Simulation summary

| Crystal | Symmetry | System | Functional | Remark | Result |
|---|---|---|---|---|---|
| diamond cubic Si | Fd-3m | Cr on a lattice site (Cr_Si), charge -1, spin 3/2, about C3v symmetry, nucleus: Cr with 4 Si at 2.43 Å, part of the defect and with the most spin | r2SCAN on HSE06 geometries | not checked against measurements | CQ(⁵³Cr) 30.8 MHz |
| gaseous LaCp2(NiPr2) | - | - | PBE0-D3(BJ) | - | μ 1.27 D; highest occupied molecular orbital eigenvalue, ε_HOMO -5.39 eV; theoretical H-L gap 4.57 eV; zero-point energy (ZPE) 943.5 kJ/mol; S⦵(298 K) 616 J/(mol K); harmonic wavenumber of the strongest infrared band 782 1/cm |
| bare Cu(111) | - | reaction RuO4 → RuO3* + O* at a full inhibitor layer of benzotriazole (bound by benzotriazole → C6H4N3* + ½ H2; 4.7 per nm²), less one molecule per cell,, 1.48 nm² cell, gas at 10 Pa | transition-state theory on optB88-vdW//r2SCAN+rVV10 | not checked against measurements; from a constrained structure, not a true saddle; its electronic state is in doubt; the adsorbed precursor is ionized, so this holds only at about one per cell; the inhibitors move aside, over an unknown barrier; the rate leaves out the wait in a deeper state, so may be far too fast; the top may be a constrained point on the way into the layer; with estimated vibrations | log10 of the site-normalized net reaction rate in s⁻¹ at 150 °C, with competing channels neglected 3.9; log10 of the site-normalized net reaction rate in s⁻¹ at 250 °C, with competing channels neglected 1.1; log10 of the site-normalized net reaction rate in s⁻¹ at 350 °C, with competing channels neglected -1.0 |
| amorphous Ga-Zn oxide (Ga:Zn = 5:1) | - | O atom (bonded to 2 Ga and 1 Zn; to 3 Ga and 1 Zn without the defect; 2.90 Å from the defect) at an O vacancy (charge 0; the missing O was bonded to 3 Ga; nearest metals Ga at 1.4 Å, Ga at 1.5 Å, Ga at 2.1 Å, Ga at 3.2 Å and Ga at 3.3 Å) | r²SCAN | not checked against measurements; a learned potential made the glass; with the core hole its sign may differ | initial-state oxygen 1s core-electron binding energy minus its mean value in the film without defects 0.00 eV; initial-state O 1s core-level shift (CLS) from the same atom's binding energy in the pristine structure 0.09 eV |
| wurtzite GaN | P63mc | O-for-N substitution (O_N), charge +1, no free-carrier scattering, 1e20 defects/cm³ | HSE06 (partly with r2SCAN force constants) + T-matrix and Boltzmann transport | the same calculation in r2SCAN missed its lab check on dopants that give free carriers; the defect's scattering is probably a little low | average phonon-defect relaxation rate 1/τ at 1 THz, force-constant change only 0.0045 ns⁻¹; average phonon-defect relaxation rate 1/τ at 1.5 THz, force-constant change only 0.026 ns⁻¹; average phonon-defect relaxation rate 1/τ at 2 THz, force-constant change only 0.097 ns⁻¹; average phonon-defect relaxation rate 1/τ at 3 THz, force-constant change only 0.86 ns⁻¹; average phonon-defect relaxation rate 1/τ at 4 THz, force-constant change only 9.3 ns⁻¹; average phonon-defect relaxation rate 1/τ at 6 THz, force-constant change only 20 ns⁻¹ |
| Ta(N(CH3)2)(NH3)(ad) → Ta(NH3)(ad) + N(CH3)2(ad) (ε-TaN(10-11) slab, N termination) | - | - | r2SCAN+rVV10//rev-vdW-DF2 | the same calculation in rev-vdW-DF2 missed its lab check | activation energy from the adsorbed reactant 0.94 eV |
| clean (110) facet of W | - | reaction MoCl5 → MoCl4* + Cl* at a full inhibitor layer of hexafluoroacetylacetone (enol) (bound by Hhfac → C5HO2F6* + ½ H2; 2.0 per nm²), less one molecule per cell,, 1.48 nm² cell | rev-vdW-DF2//r2SCAN+rVV10 | not checked against measurements | reaction energy from the separated reactants to the adsorbed products -5.71 eV |
| bare C54-TiSi2(001) | - | F atom (bonded to Si and Ti of the surface; one of 2 alike) of reacted octafluorocyclobutane (split into F (on Ti), C4F5 (on Ti) and 2 × F (on Si and Ti)), coverage 0.64 per nm² | r2SCAN ΔSCF on r2SCAN+rVV10 geometries | its lab check passed, but had no case like this; the thin slab distorts; the surface is metastable, as it has a lower form; other products may be lower | F 1s XPS peak position on a Fermi-referenced binding-energy scale calibrated with one measured line 685.20 eV |
| formation of the TiBr⁺/O⁻ ion pair in electron collisions with free TiOBr molecules | - | - | r2SCAN-D4//ωB97X-D3(BJ) | not checked against measurements; an electronic state is unsure | minimum energy thermochemically required for the reaction at 0 K 12.63 eV |
| gaseous TiCl3(NH2)⁻ | - | doublet, anion of: amidotrichlorotitanium | ωB97X-D3(BJ) | - | zero-point vibrational energy (ZPVE) 0.752 eV; min. harmonic vib. freq. 78 1/cm; largest harmonic wavenumber 3644 1/cm |
| amorphous InGaZnO_x (In/Ga/Zn molar ratio 1/1/4) | - | Ga atom (bonded to 5 O; 3.72 Å from the defect) at an O vacancy (charge +2; the missing O was bonded to 1 In and 3 Zn; nearest metals Zn at 2.0 Å, Zn at 2.3 Å, In at 2.4 Å, Zn at 2.6 Å and Zn at 3.3 Å) | HSE06 on r2SCAN geometries | such values missed their lab check; a learned potential made the glass | ⁷¹Ga quadrupole coupling constant (C_Q) -13.5 MHz |
| Hf2Al intermetallic | I4/mcm | r2SCAN structure | LAK | - | G/A (ballistic) across (001) 0.704 ×10¹⁵ S/m²; G/A (ballistic) across (100) 0.431 ×10¹⁵ S/m²; G/A (ballistic) across (110) 0.422 ×10¹⁵ S/m²; G/A (ballistic) across (101) 0.643 ×10¹⁵ S/m²; G/A (ballistic) across (111) 0.597 ×10¹⁵ S/m² |
| gas-phase reaction Pt(Me-amd)2 → Pt(Me-amd) + Me-amd | - | Me-amd: N,N'-dimethylacetamidinato | a collision-limit estimate on PBE0-D3(BJ) | not checked against measurements | upper bound on log10(k∞/s⁻¹) at 200 °C -28.6; upper bound on log10(k∞/s⁻¹) at 300 °C -19.8; upper bound on log10(k∞/s⁻¹) at 400 °C -13.6 |
| clean Si(001)-(2×1) with a subsurface Sn atom under the reaction site | - | reaction BH3(g) → BH2* + H* (dissociative adsorption) at the two atoms of one dimer (bare Si and bare Si), 2.36 nm² cell | r2SCAN+rVV10 | - | ZPE correction to the activation barrier, relative to the adsorbed state -0.05 eV; zero-point energy correction to the transition-state energy relative to the separated reactants 0.06 eV; ZPE contribution to the adsorption energy of the precursor state before reaction 0.10 eV; ΔZPE of reaction (separated reactants → product) 0.07 eV |
| CH3CH(CH3)NCH2 adsorbed on Ni/Si-terminated NiSi(111) | - | - | rev-vdW-DF2 | this method missed its lab check | adsorption energy (negative values indicate binding) -2.50 eV; energy of formation from CH4(g), NH3(g) and H2(g) 1.67 eV |
| gas-phase dissociative ionization e⁻ + EtSH → CH2SH⁺ + CH3 + 2 e⁻ | - | parent molecule: ethanethiol | PBE0-D3(BJ)//ωB97X-D3(BJ) | not checked against measurements | minimum energy thermochemically required for the reaction at 0 K 11.12 eV |
| single Cd atom on suspended monolayer h-BN with a six-atom nanopore (one ring missing) | - | - | HSE06+rVV10 on r2SCAN+rVV10 geometries | the same calculation in r2SCAN+rVV10 missed its lab check | binding energy at the global-minimum site with respect to the free atom, positive if bound 2.20 eV; energy at the most stable site relative to an adatom on the pristine sheet -2.03 eV |
| amorphous In-Zn oxide (In:Zn = 2:1) | - | O atom (bonded to 3 In; 2.75 Å from the defect) at interstitial H (charge +1; as a hydroxyl; nearest metals Zn at 2.3 Å, In at 2.6 Å, In at 2.7 Å, In at 2.8 Å and In at 2.8 Å) | HSE06 on r2SCAN geometries | such values missed their lab check; a learned potential made the glass | ¹⁷O quadrupolar coupling constant C_Q 3.65 MHz |
| AlMe2Cl adsorbed on bare rutile SnO2(110) | - | coverage 0.78 per nm², intact | r2SCAN+rVV10 | at best metastable, as a reacted form is lower in r2SCAN+rVV10 | shortest bond from adsorbate Cl to surface Sn 2.48 Å; shortest bond from adsorbate Al to surface O 1.82 Å; maximum change in Al–Cl bond length upon adsorption 0.317 Å |
| gaseous YCl2(NHMe) | - | name: dichloro(methylamido)yttrium | ωB97X-D3(BJ) | - | Y(center)–Cl(ligand) distance 2.463 Å; internuclear separation R(Y–N) 2.097 Å; angle between two Y–Cl bonds 128 degrees; Cl–Y–N interatomic angle 116 degrees |
| a Ga vacancy near the interface of Al2O3 on GaN(0001) | - | 0.8 Å into the GaN from interface 1, the Ga face, (0001), of GaN against Al2O3, at a site bonded to 3 N + 1 O | TASK | one site in one model; the defect moves or rebonds away from this site; includes a wider rearrangement of the stack; not converged with the cell's size; a broken-symmetry spin state; the same calculation in HSE06 missed its lab check | spacing of the (q/q−1) and (q+1/q) charge transition levels, U_eff = ε(q/q−1) − ε(q+1/q), at q = +1 0.13 eV; spacing of the (q/q−1) and (q+1/q) charge transition levels, U_eff = ε(q/q−1) − ε(q+1/q), at q = 0 -0.95 eV |
| atomic O adsorbed on Ru(0001) precovered with 1.9 chd per nm² | - | 1.59 nm² cell, chd: 1,3-cyclohexadiene | rev-vdW-DF2 | - | shortest O–Ru bond length between adsorbate and surface 2.00 Å |
| reaction 4/9 CoAl(s) + AlH(CH3)2(g) → 2/9 Co2Al5(s) + 1/12 Al4C3(s) + 7/4 CH4(g) | - | - | optB88-vdW//rev-vdW-DF2 | this method missed its lab check, putting depositions too far uphill | E_elec(products) − E_elec(reactants) -1.71 eV; ΔG_rxn (200 °C, each gas at 1 bar) -1.71 eV; ΔG_rxn (300 °C, each gas at 1 bar) -1.73 eV; ΔG_rxn (400 °C, each gas at 1 bar) -1.74 eV |
| beta-Si3N4 | P63/m | interstitial Ir, net spin 1 μB at charge +2 and 2 μB at charge +1 | DD-r2SCAN | the carrier changes its orbital on the way; from an extrapolated curve; such barriers missed their lab check, and real ones can be far lower | classical activation energy for hole capture at charge +1, from the CC diagram 0.10 eV |
| complex of one oxygen vacancy and 2 additional hydrogen atoms near the boundary between an amorphous Al2O3 film and bixbyite-phase In2O3(001) | - | 1.2 Å into the amorphous Al2O3 from interface 1 | TASK | one site in one model; the passivant doesn't stay bonded at the defect; includes a wider rearrangement of the stack; its depth differs with its charge; the same calculation in HSE06 missed its lab check | ε(+4/+2) − E_VBM of bixbyite In2O3 1.85 eV |
| decomposition of chemisorbed or physisorbed CH3NH to surface-bound CH2NH and H on Co/Si-terminated CoSi(100) | - | - | harmonic transition-state theory on RPBE//rev-vdW-DF2 | - | log₁₀ of the forward rate constant kf (s⁻¹) at 200 °C 3.0; log₁₀ of the forward rate constant kf (s⁻¹) at 300 °C 4.6; log₁₀ of the forward rate constant kf (s⁻¹) at 400 °C 5.8; log10(k_rev/s⁻¹) at 300 °C, per site at unit coverages 8.3 |
| the gas-phase dissociative ionization e⁻ + ZrCl3Br → ZrCl3 + Br⁺ + 2 e⁻ | - | - | CCSD(T)//ωB97X-D3(BJ) | not checked against measurements | minimum energy thermochemically required for the reaction at 0 K 15.87 eV |
| N_O in amorphous In-Ga-Zn-O (In:Ga:Zn = 3:2:1) | - | - | HSE | a learned potential made the glass; not checked against measurements, and a related check on crystals missed; a single hole may be bound too weakly | σ of ε(+1/0) over sites 0.36 eV; σ of ε(0/-1) over sites 0.32 eV; standard deviation σ of the site-resolved (+1/0) charge-state transition levels referenced to the valence-band maximum 0.34 eV; standard deviation σ of the site-resolved (0/-1) charge-state transition levels referenced to the valence-band maximum 0.34 eV |
| amorphous In-Ga-Zn oxide (In:Ga:Zn = 2:1:3) | - | O atom (bonded to 1 In, 1 Ga and 1 Zn; 3.19 Å from the defect) at an O vacancy (charge +2; the missing O was bonded to 2 In, 1 Ga and 1 Zn; nearest metals In at 2.2 Å, Ga at 2.3 Å, In at 2.3 Å, Zn at 2.9 Å and Zn at 3.4 Å) | r²SCAN | not checked against measurements; a learned potential made the glass; includes a lasting rearrangement of the glass; without the cell's charged background, about 0.2 eV higher per unit of positive charge; with the core hole its sign may differ | initial-state oxygen 1s core-electron binding energy minus its mean value in the film without defects -0.03 eV; initial-state O 1s core-level shift (CLS) from the same atom's binding energy in the pristine structure 0.07 eV |
| Al2O3 on In3GaZn2O8 (both amorphous) | - | In atom (bonded to 4 O at 2.08 to 2.12 Å; 4.0 Å from the defect's centre; 0.8 Å into the amorphous Al2O3 from the interface) at an O vacancy with added H (charge +3; 2.2 Å into the amorphous In3GaZn2O8 from the interface) in a stack | PBEsol ΔSCF on HSE06 geometries | atoms' shifts narrowly missed their lab check; one small model of the interface; includes a wider rearrangement of the stack; atoms move off their sites; the passivant doesn't stay bonded at the defect; a final state kept from drawing electrons into an empty level; includes this model's interface dipole | indium 3d binding energy minus its average over the interior of the amorphous In3GaZn2O8 lacking the defect 1.48 eV; In 3d core-level shift in the initial-state approximation, relative to the average for atoms inside the amorphous In3GaZn2O8 in the absence of the defect 1.25 eV; In 3d CLS, screening part (ref. mean line inside defect-free a-In3GaZn2O8) 0.23 eV |
| parallel bilayer of GaS with its upper layer shifted 5/12 of the cell's long diagonal from AbbA AbbA stacking | - | sites lettered from the bottom, anions in capitals, AbbA BccB is at 1/3 | r2SCAN+rVV10 | not checked against measurements | stacking energy relative to AbbA BccB 7.46 meV per unit cell; interlayer distance between facing atomic planes 3.252 Å; ΔV (top vacuum − bottom vacuum) -6.0 mV |
| gas-phase ion-pair formation e⁻ + Ir(MeCp)(CO) → Ir(MeCp)⁻ + CO⁺ + e⁻ | - | - | r2SCAN-D4//ωB97X-D3(BJ) | not checked against measurements; a ground state's spin is unsure | minimum energy thermochemically required for the reaction at 0 K 16.02 eV |